At the B2GP-PLYP-D3(BJ)//ωB97X-D3(BJ) level, the gas-phase electron-impact dissociative ionization e + ZrCl4 → ZrCl3⁺ + Cl + 2e (remark: not checked against measurements) shows a thermochemical threshold energy at 0 K of 12.76 eV.

At the transition-state theory on ωB97M(2)//PBE0-D3(BJ) level, the gas-phase reaction HfBr4 + H2O → HfBr3(OH) + HBr (remark: not checked against measurements; the barrier from the reactants' complex may be much higher) shows a log10 of the rate per molecule in s⁻¹ under 100 Pa of the co-reactant (200 °C) of 0.6, a log10 of the rate per molecule in s⁻¹ under 100 Pa of the co-reactant (300 °C) of 1.2 and a log10 of the rate per molecule in s⁻¹ under 100 Pa of the co-reactant (400 °C) of 1.5.